compound, case, theory, remark, result
amorphous InGaZnO4 quenched at 3 K/ps, "Ga atom (with a share of the trapped electrons; neighbours O at 1.94, 1.94 and 1.96 Å; nearest metal Zn at 2.44 Å; 1.39 Å from the defect) at an O vacancy (charge 0; the missing O was bonded to 1 Ga and 2 Zn; nearest metals Ga at 1.4 Å, Zn at 1.8 Å, Zn at 1.9 Å, Ga at 2.9 Å and Ga at 3.0 Å)", r2SCAN, such values missed their lab check; a learned potential made the glass, C_Q(⁷¹Ga) -22.4 MHz; EFG tensor asymmetry 0.77
amorphous HfO2 with 6.7 OH per nm², "reaction O-[C5H13O2Si]* + HfCp2Me2 → O-Hf(C5H5)2Me* + [C5H13O2Si]Me* (HfCp2Me2 = bis(cyclopentadienyl)dimethylhafnium) at a full inhibitor layer of trimethoxy(propyl)silane (bound by Si(nPr)(OMe)3 + H* → SiC5H13O2* + CH4O; 2.5 per nm²), less one molecule per cell,, 1.19 nm² cell, gas at 10 Pa", transition-state theory on r2SCAN+rVV10, "not checked against measurements; an unconfirmed saddle; one patch of a glass that a learned potential made; the product can fall back, so it assumes a further step that takes 1 s; with estimated vibrations", "common logarithm of the net per-site reaction rate in s⁻¹ at 150 °C, competition from other reactions ignored -17.5; common logarithm of the net per-site reaction rate in s⁻¹ at 250 °C, competition from other reactions ignored -14.7; common logarithm of the net per-site reaction rate in s⁻¹ at 350 °C, competition from other reactions ignored -13.9"
polar orthorhombic (Pca21) ZrO2 with Sc on 3.12% of the cation sites and Nb on 3.12% of the cation sites, "stress-free, one quasi-random Zr30ScNbO64 cell, single domain, axis 1 the long one and 3 along the polarization as counted from fluorite", PBEsol, not checked against measurements, "d33 -2.4 pm/V; d31 -2.8 pm/V; d32 -3.1 pm/V; d15 -3.4 pm/V; d24 9.8 pm/V; substrate-clamped piezoelectric response d33,f along c -4.30 pm/V"
gas-phase ion-pair formation e⁻ + Hf(vinyl)4 → Hf(vinyl)3⁺ + C2H3⁻ + e⁻, -, PBE0-D3(BJ)//ωB97X-D3(BJ), not checked against measurements, "E_th (thermochemical, 0 K) 8.70 eV"